Rb₂Sn₂NH₃ (P2₁/c) by r2SCAN with spin–orbit coupling -> r2SCAN gap with the coupling 1.49 eV
VCs₂As₂ (Ibam) by r2SCAN+rVV10 -> quadrupole coupling size (V) 3.43 MHz, highest NQR line (V) 0.731 MHz, field gradient Vzz (As) 13.6 ×10²¹ V/m², field gradient's asymmetry (As) 0.45, quadrupole coupling size (As) 102 MHz, highest NQR line (As) 52.9 MHz
Sn2TeS (R-3m) by r2SCAN+rVV10 -> wavelength (dip in reflectance) 490 nm, reflectance (dip in reflectance) 62 %
Mg₃K₄H₁₀ (I4/mmm) by r²SCAN -> mean Bader charge (K) 0.78 e, mean Bader charge (Mg) 1.65 e, mean Bader charge (H) -0.81 e